According to r2SCANh, trigonal O<sub>6</sub>TaTiY (P3) has a formation energy from the elements of -3.48 eV atom⁻¹.

At the HSE level, Li2PdC2 (P-3m1) shows a theoretical minimum direct band gap of 0.99 eV, a crystallographic density D<sub>x</sub> of 3.62 g cm⁻³ and a signed distance to the hull of all other phases (positive above) of 125 meV atom⁻¹.

At the r²SCAN level, CaWON2 (P21) shows a crystallographic density D<sub>x</sub> of 7.33 g cm⁻³, a signed distance to the hull of all other phases (positive above) of -8 meV atom⁻¹ and a cohesive energy of 6.07 eV atom⁻¹.

At the r²SCAN level, trigonal DyHfIN<sub>2</sub> (P3m1) (remark: 4f moments left out) shows a net magnetization of 0.00 μB per atom.

According to r²SCAN, tetragonal BeGa<sub>2</sub>GeN<sub>4</sub> (P-42m) has a shear modulus of 130 GPa and a Young's modulus of elasticity of 322 GPa.

According to r²SCAN, cubic NbOsSb (F-43m) has a crystallographic density D<sub>x</sub> of 11.28 g cm⁻³, a signed distance to the hull of all other phases (positive above) of -140 meV atom⁻¹ and a cohesive energy of 6.09 eV atom⁻¹.

At the r2SCAN+rVV10 level, the (0001) surface of Cu3PO4 (P-3m1) shows a valence band maximum below the vacuum level of 4.97 eV.

According to derived from AMSET without the carriers' screening of phonons (r2SCAN's bands fitted to HSE06's, with spin-orbit coupling), and from the phonons' Boltzmann equation (r2SCAN+rVV10), CsNa2Sn3Sb3 (P3m1) (temperature: 300) has a dimensionless figure of merit at 600 K, optimised over electron concentration, with the phonon thermal conductivity scaled from 300 K of 1.76.

According to r2SCAN+U+rVV10, tetragonal F<sub>6</sub>K<sub>5</sub>MnNbO<sub>5</sub>Zr (P-42<sub>1</sub>m) has a shear modulus of 36 GPa and a Young's modulus of elasticity of 94 GPa.

At the r2SCAN+D4 level, trigonal CdI<sub>2</sub>Te<sub>2</sub>Zr (P-3m1) shows a crystallographic density D<sub>x</sub> of 5.77 g cm⁻³ and a signed distance to the hull of all other phases (positive above) of 26 meV atom⁻¹.

According to the Wannier-Mott model (on r2SCAN's masses and permittivity), triclinic Ba<sub>3</sub>Ga<sub>3</sub>N<sub>5</sub> (P-1) has a Wannier-Mott exciton binding energy of 0.071 eV and a Wannier exciton Bohr radius a<sub>X</sub> of 16.0 angstrom.

According to r²SCAN, a (110) slab of tetragonal Pd<sub>4</sub>S (P-42<sub>1</sub>c) has a vacuum work function of 4.89 eV.

According to r2SCAN+rVV10, the (001) surface of Cs2TlSb3As4 (P212121) has an E<sub>surf</sub> of 0.22 J m⁻².

At the HSE level, monoclinic AgIr<sub>2</sub>S<sub>4</sub> (C2/m) shows a low-frequency dielectric constant of 14.4.

According to perturbation theory (r2SCAN), cubic Au<sub>3</sub>Bi<sub>2</sub>La<sub>3</sub>Sb<sub>2</sub> (I2<sub>1</sub>3) (temperature: 900, bands: hse06, carriers: holes, doping: 19) has an electronic dielectric constant supplied to AMSET of 25.8.

At the r²SCAN level, MnPd2 (Immm) shows a net magnetization of 0.00 μB per atom.